Calculated properties

At the r²SCAN level, Si in Fd3̄m (under equibiaxial tensile strain in the (100) plane, relaxed along the normal) shows an interatomic distance of the Si-Si neighbours stretched most by the load at 10% biaxial strain of 2.458 Å, an interatomic distance of the Si-Si neighbours stretched most by the load at 12% biaxial strain of 2.476 Å, an interatomic distance of the Si-Si neighbours stretched most by the load at 14% biaxial strain of 2.494 Å, an interatomic distance of the Si-Si neighbours stretched most by the load at 16% biaxial strain of 2.509 Å, an interatomic distance of the Si-Si neighbours stretched most by the load at 18% biaxial strain of 2.519 Å and an interatomic distance of the Si-Si neighbours stretched most by the load at 18.5% biaxial strain of 2.520 Å.